When arsenopyrite-type FeSbS is calculated with r²SCAN, the average self-force constant of Fe is 259 N/m, the average self-force constant of Sb is 180 N/m and the average self-force constant of S is 209 N/m.

When RuIrF6 in R-3 is calculated with r²SCAN, the average self-force constant of Ru is 506 N/m, the average self-force constant of Ir is 603 N/m and the average self-force constant of F is 168 N/m.

We ran r²SCAN on SrCaTi2Ge2O10 in P21 and found that its average self-force constant of Sr is 131 N/m, its average self-force constant of Ca is 110 N/m, its average self-force constant of Ti is 339 N/m, its average self-force constant of Ge is 572 N/m and its average self-force constant of O is 235 N/m.

We ran r²SCAN on cobalt digermanide (CoGe2) in Cmce and found that its average self-force constant of Co is 159 N/m and its average self-force constant of Ge is 135 N/m.

When Sr2CuO2I2 in I4/mmm is calculated with r²SCAN+rVV10, the average self-force constant of Sr is 107 N/m, the average self-force constant of Cu is 159 N/m, the average self-force constant of O is 116 N/m and the average self-force constant of I is 57 N/m.

When MgZr3N4 in I4/mmm is calculated with r²SCAN, the average self-force constant of Mg is 131 N/m, the average self-force constant of Zr is 248 N/m and the average self-force constant of N is 197 N/m.

We ran r²SCAN+rVV10 on AgF2 in Pbcn and found that its average self-force constant of Ag is 197 N/m and its average self-force constant of F is 90 N/m.

We ran r²SCAN on TmRh3C in Pm-3m and found that its average self-force constant of Tm is 127 N/m, its average self-force constant of Rh is 142 N/m and its average self-force constant of C is 177 N/m.

When HfP2O6F2 in P-3m1 is calculated with r²SCAN+rVV10, the average self-force constant of Hf is 434 N/m, the average self-force constant of P is 1091 N/m, the average self-force constant of O is 388 N/m and the average self-force constant of F is 250 N/m.

We ran r²SCAN on K2P2O5F2 in C2/c and found that its average self-force constant of K is 42 N/m, its average self-force constant of P is 1069 N/m, its average self-force constant of O is 381 N/m and its average self-force constant of F is 216 N/m.

We ran r²SCAN on BaBe2N2 in I4/mcm and found that its average self-force constant of Ba is 103 N/m, its average self-force constant of Be is 262 N/m and its average self-force constant of N is 263 N/m.

When Ba2AgScO4 in P4/mmm is calculated with r²SCAN, the average self-force constant of Ag is 168 N/m, the average self-force constant of Ba is 97 N/m, the average self-force constant of Sc is 259 N/m and the average self-force constant of O is 143 N/m.

When NaBO2 in R-3c is calculated with r²SCAN, the average self-force constant of Na is 48 N/m, the average self-force constant of B is 664 N/m and the average self-force constant of O is 394 N/m.

When Dy3BeCrS7 in P63 is calculated with r²SCAN, the average self-force constant of Dy is 125 N/m, the average self-force constant of Be is 129 N/m, the average self-force constant of Cr is 186 N/m and the average self-force constant of S is 129 N/m.

We ran r²SCAN on distrontium stannate (Sr2SnO4) in P42/ncm and found that its average self-force constant of Sr is 114 N/m, its average self-force constant of Sn is 460 N/m and its average self-force constant of O is 166 N/m.

When Hf2NiRuSb2 in I-42d is calculated with r²SCAN, the average self-force constant of Hf is 189 N/m, the average self-force constant of Ni is 137 N/m, the average self-force constant of Ru is 240 N/m and the average self-force constant of Sb is 185 N/m.

When ganomalite (Ca5Pb9MnSi9O33) is calculated with r²SCAN+U, the average self-force constant of Ca is 119 N/m, the average self-force constant of Pb is 143 N/m, the average self-force constant of Mn is 118 N/m, the average self-force constant of Si is 721 N/m and the average self-force constant of O is 270 N/m.

When Cu2BeSiSe4 in I-42m is calculated with r²SCAN, the average self-force constant of Cu is 76 N/m, the average self-force constant of Be is 95 N/m, the average self-force constant of Si is 215 N/m and the average self-force constant of Se is 156 N/m.

We ran r²SCAN+U on Sr2ErMoO6 in P21/c and found that its average self-force constant of Sr is 102 N/m, its average self-force constant of Er is 274 N/m, its average self-force constant of Mo is 486 N/m and its average self-force constant of O is 170 N/m.

When Cs3Tl2Cl9 in R-3c is calculated with r²SCAN+rVV10, the average self-force constant of Cs is 23 N/m, the average self-force constant of Tl is 149 N/m and the average self-force constant of Cl is 55 N/m.

We ran r²SCAN+rVV10 on GeSiSe3 in C2/m and found that its average self-force constant of Ge is 97 N/m, its average self-force constant of Si is 230 N/m and its average self-force constant of Se is 128 N/m.

We ran r²SCAN+rVV10 on CdZnSn2Sb4 in I-4 and found that its average self-force constant of Cd is 86 N/m, its average self-force constant of Zn is 86 N/m, its average self-force constant of Sn is 136 N/m and its average self-force constant of Sb is 128 N/m.

When Ba3Hf2VO9 in C2/m is calculated with r²SCAN+U, the average self-force constant of Ba is 115 N/m, the average self-force constant of Hf is 358 N/m, the average self-force constant of V is 303 N/m and the average self-force constant of O is 166 N/m.

When CuAuIn2Te4 in I-42m is calculated with r²SCAN+rVV10, the average self-force constant of Cu is 69 N/m, the average self-force constant of Au is 49 N/m, the average self-force constant of In is 109 N/m and the average self-force constant of Te is 119 N/m.